Computed values

RuSO4 (space group Cmcm, No. 63), (201)-oriented surface / r2SCAN meta-GGA / γ_surf 0.5 J/m²
Ni2Ge2P (space group P21/m, No. 11) / r2SCAN meta-GGA / volume per atom 14 A^3/atom
CdCO3·H2O (space group C2/c) / r2SCAN+rVV10 / volume per atom 10 A^3/atom
VCr3O6 (space group R-3, No. 148) / r2SCAN+U / ρ 5.12 g/cc / E_compound − E_competing phases 1 meV atom⁻¹
Bi3SbS6 (space group Pm, No. 6) / HSE06 hybrid DFT / computed band gap 1.6 eV
Be2Pt3La (space group P6/mmm, No. 191) / DFT (PBEsol) / ρ 13.42 g/cc / E_compound − E_competing phases -53 meV atom⁻¹ / electronic density of states at the Fermi level N(EF) 0.30 per eV per atom
FeHfP6 (space group C2/m, No. 12) / r2SCAN meta-GGA / ΔHf -0.3 eV per atom
ordered Y2Mg0.25Cd0.75Se4 (space group P-4m2, No. 115) / r2SCAN+rVV10 / magnetic moment per atom 0.0 μB/atom
Bi2Pd2Ba (space group P21/m, No. 11), (103)-oriented surface / r2SCAN+rVV10 / electron work function 3.7 eV
CuY2LiSe4 (space group P21/c, No. 14) / an optimally tuned hybrid (PBE-based, with a spin-orbit correction) / computed lowest direct band gap minus fundamental band gap from the optimally tuned hybrid 0.00 eV
Al3Ir8Fe3Li2 (space group Pm-3m, No. 221), (211)-oriented surface / r2SCAN meta-GGA / γ_surf 2.7 J/m²
ordered In0.5Al0.5Sb0.5As0.5 (space group R3m, No. 160), neutral indium vacancy, In-rich / r2SCAN+rVV10 / E_f 3.6 eV